DFT-PBE predicts that a neutral vacant C site in a sheet of YCI (24 atoms per supercell, pure elements as reference) (remark: doubtful: it includes the strain energy of another functional's geometry) has a formation enthalpy of 0.34 eV.

DFT-PBEsol predicts that a neutral vacant Pb site in PbSnS₂ (Amm2, #38) (24 atoms per supercell, pure elements as reference) has a formation enthalpy of 1.95 eV.

SCAN predicts that neutral antisite Ti on the Nb sublattice in NbTiS₄ (P6̄m2, #187) (24 atoms per supercell, pure elements as reference) (remark: doubtful: it includes the strain energy of another functional's geometry) has a formation enthalpy of -0.42 eV.

PET-OMAD-S (machine-learned potential) gives neutral antisite Pb on the S sublattice in SnPbSSe (R3m, #160) (28 atoms per supercell, pure elements as reference) a formation enthalpy of 2.21 eV.

DFT-PBE predicts that a neutral vacant Si site (site 6 of 7) in GeSi₁₁ (Pmm2, #25) (supercell of 24 atoms, under germanium-rich conditions) (remark: doubtful: it includes the strain energy of another functional's geometry) has a formation enthalpy of 3.38 eV.

r²SCAN+D3(BJ) predicts that a neutral vacant S site (next to 1 Mg and 3 Zn) in MgCd₂ZnS₄ (P3m1, #156) (32 atoms per supercell, pure elements as reference) has a formation enthalpy of 4.50 eV.

DFT-r2SCAN predicts that a neutral B interstitial in FeB-type TiSi (Pnma) (32-atom cell, Ti-rich) (remark: doubtful: it includes the strain energy of another functional's geometry) has a formation enthalpy of 1.39 eV.

DFT-r2SCAN gives a neutral Co vacancy (site 1 of 2) in CaZrCo4Si4 (C2/m) (30-atom cell, from the pure elements) (remark: doubtful: it includes the strain energy of another functional's geometry) a formation enthalpy of 1.77 eV.

DFT-PBE gives a neutral vacant In site (site 3 of 3) in AlIn₃O₆ (R3, #146) (40 atoms per supercell, pure elements as reference) a formation enthalpy of 7.34 eV.

DFT-PBE predicts that a neutral vacant O site (site 2 of 4) in Y₂TaNbO₈ (P2, #3) (24 atoms per supercell, pure elements as reference) has a formation enthalpy of 6.29 eV.

vdW-DF-cx predicts that a neutral vacant O site (next to 2 Mg and 2 Zn) in MgZn₂O₃ (I4̄m2, #119) (30 atoms per supercell, pure elements as reference) has a formation enthalpy of 5.25 eV.

DFT-PBEsol gives a neutral Sb interstitial in Ga3AsSb2 (P3m1) (24-atom cell, from the pure elements) (remark: doubtful: it includes the strain energy of another functional's geometry) a formation enthalpy of 2.71 eV.